Calculated properties

[PBEsol] ZrRuN₂ in R-3m, no. 166: calculated smallest direct gap = 0.720 eV
[PBEsol] Hg₅S₃SeTe in R3m, no. 160, -1.5% biaxial strain in the (0001) plane: mean atomic volume = 27.4 Å³/atom
[PBE+U] MgCo₂F₈ in I422, no. 97: total magnetic moment per atom = 0.00 Bohr magnetons per atom
[PET-OMAD-S+D3(BJ) (machine-learned potential)] LaTaO4 in Cmc21, +3% shear strain between [100] and [010]: E_strained − E_unstrained = 1.934 meV per atom, shear stress = 1.492 GPa